1. strontium palladium arsenide (Sr3Pd2As2) in C2/m: r²SCAN ΔHf -0.86 eV atom⁻¹
2. lanthanum bismuth iodide (La2BiI2) in P-3m1: vdW-DF-cx ΔHf -1.31 eV atom⁻¹
3. YAP (yttrium orthoaluminate): LDA ΔHf -3.74 eV atom⁻¹; vs experiment: formation enthalpy -1813.4 kJ/mol, or -3.7589 eV/atom (perovskite, 298 K)
4. Zr-Ni compound Zr9Ni11 in I4/m: r²SCAN ΔHf -0.36 eV atom⁻¹